| compound | space group | case | theory | remark | result |
|---|---|---|---|---|---|
| GaIn3TeSe3 | R3m | substitutional Sn on the Ga site (Sn_Ga), 1 out of 4 | rVV10 | doubtful: the moment doesn't fit the electron count, so bands are partly filled on this k-mesh | calculated occupied-unoccupied gap 0.000 eV |
| ordered In0.125Al0.875As | Pmm2 | neutral As on the Al site (As_Al) (site 3 of 5), 32-atom host supercell | B3PW91 | - | calculated occupied-unoccupied gap 0.803 eV |
| SnHfZn4O8 | P2/m | substitutional N on the O site (N_O) (next to 2 Sn and 2 Zn), 1 out of 16 | RS-DDH | - | calculated occupied-unoccupied gap 2.189 eV; total magnetic moment per cell 1 Bohr magnetons; maximum local spin moment 0.515 Bohr magnetons |
| Sn2ZrHfS8 | C2/m | neutral vacant S site (Va_S) (next to 1 Hf, 1 Sn and 1 Zr), 24-atom host supercell | r2SCAN | - | calculated occupied-unoccupied gap 0.000 eV |
| ZrHf2S4Se2 | P3m1 | substitutional Te on the Se site (Te_Se) (next to 3 Hf), 1 out of 8 | SOGGA | - | calculated occupied-unoccupied gap 0.160 eV |
| ordered In0.5Ga0.5Se | P-6m2 | - | rVV10 | - | calculated occupied-unoccupied gap 0.000 eV |
| ZrTe (zirconium monotelluride) | - | neutral vacant Te site (Va_Te) in a sheet, 36-atom host supercell | HSE12s | doubtful | calculated occupied-unoccupied gap 0.056 eV; total magnetic moment per cell 2 Bohr magnetons |
| NbOBrI2 | C2/m | neutral Br vacancy, 30-atom cell | HSE06 | - | calculated occupied-unoccupied gap 0.992 eV; total magnetic moment per cell 1 Bohr magnetons |
| InTlCu2S4 | I-4 | substitutional Si on the Tl site (Si_Tl), 1 out of 4 | LDA | - | calculated occupied-unoccupied gap 0.000 eV |
| Al3Ga4P3Sb4 | Cm | - | r2SCAN | - | calculated occupied-unoccupied gap 0.000 eV |
| HfPdSi | Pnma | Ni substituting for Pd, 12.5% Ni | HISS+SOC | - | calculated occupied-unoccupied gap 0.000 eV |
| InAlB2N4 | Pmm2 | neutral B vacancy, 32-atom cell | r2SCAN | doubtful | calculated occupied-unoccupied gap 0.096 eV |
| monoclinic gallium(III) sulfide | - | substitutional Sb on the S site (Sb_S) (site 1 of 3), 1 out of 24 | B3PW91 | - | calculated occupied-unoccupied gap 1.448 eV; total magnetic moment per cell 1 Bohr magnetons; maximum local spin moment 0.484 Bohr magnetons |
| VCuMgO4 | Cmcm | substitutional Cl on the O site (Cl_O) (4-fold site), 1 out of 16 | PBEsol | - | calculated occupied-unoccupied gap 0.350 eV |
| double perovskite strontium aluminum tantalate | - | substitutional Hg on the Al site (Hg_Al), 1 out of 4 | HSE06 | - | calculated occupied-unoccupied gap 0.000 eV |
| GdNbO4 (gadolinium niobate) | C2/c | substitutional Re on the Nb site (Re_Nb), 1 out of 4 | HSE06 | - | calculated occupied-unoccupied gap 2.272 eV; total magnetic moment per cell 30 Bohr magnetons; maximum local spin moment 6.952 Bohr magnetons |
| TiZrHf2Se8 | - | substitutional S on the Se site (S_Se) (site 2 of 4) in a sheet, 1 out of 16 | PBEsol | - | calculated occupied-unoccupied gap 0.095 eV |
| zircon-type lutetium orthovanadate | I41/amd | substitutional P on the O site (P_O), 12.5% P doping | PBEsol | - | calculated occupied-unoccupied gap 0.203 eV |
| Al3Ga4As6Sb | R3m | substitutional Ge on the Ga site (Ge_Ga) (site 1 of 4), 1 out of 12 | LC-ωPBE | - | calculated occupied-unoccupied gap 0.000 eV |
| HfV2MoO6 | R3 | Ti substituting for V (site 1 of 2), 1 in 8 | PBEsol | - | calculated occupied-unoccupied gap 0.000 eV |
| tiemannite (mercury selenide) | - | substitutional Ta on the Hg site (Ta_Hg), 1 out of 16 | r2SCAN | doubtful: the moment doesn't fit the electron count, so bands are partly filled on this k-mesh | calculated occupied-unoccupied gap 0.000 eV |
| InGa5AlSb7 | Cm | neutral Sb vacancy (site 5 of 7), 42-atom cell | BEEF-vdW | - | calculated occupied-unoccupied gap 0.000 eV |
| GaIn5Se4S2 | P3m1 | neutral vacant In site (Va_In) (site 3 of 5), 36-atom host supercell | r²SCAN+D3(BJ) | - | calculated occupied-unoccupied gap 0.000 eV |
| YClBr2 | C2/m | Te substituting for Br, 1 in 16 | evGW@r²SCAN | - | calculated occupied-unoccupied gap 3.634 eV |
| AlGa7Se7S | P3m1 | substitutional Ge on the Ga site (Ge_Ga) (site 4 of 7), 1 out of 21 | HSE06+D3(BJ) | - | calculated occupied-unoccupied gap 0.000 eV; maximum local spin moment 0.144 Bohr magnetons |
| Ge7Si | P21/m | neutral Si vacancy, 64-atom cell | r2SCAN | - | calculated occupied-unoccupied gap 0.000 eV |
| Sc3BSn | R-3m | substitutional Pb on the Sn site (Pb_Sn), 1 out of 7 | HSE06 | - | calculated occupied-unoccupied gap 0.000 eV |
| ordered Ge0.125Si0.875 | C2/m | neutral vacant Si site (Va_Si) (site 1 of 7), 48-atom host supercell | GFN1-xTB (tight binding) | - | calculated occupied-unoccupied gap 0.000 eV |
| Pd2SeS3 | Pc | - | BEEF-vdW | - | calculated occupied-unoccupied gap 0.000 eV |
| Ge2Bi3SbTe8 | P1 | neutral Te on the Bi site (Te_Bi) (site 1 of 3), 28-atom host supercell | r²SCAN+rVV10 | - | calculated occupied-unoccupied gap 0.000 eV |
| Zn3Ga2Si3N8 | Cmm2 | neutral Zn-on-Ga antisite (next to 2 N), 32-atom cell | PBEsol | - | calculated occupied-unoccupied gap 0.000 eV |
| AlGa2InSe4 | P3m1 | neutral Al on the Se site (Al_Se) (site 3 of 8), 48-atom host supercell | HSE06+D3(BJ) | - | calculated occupied-unoccupied gap 0.000 eV |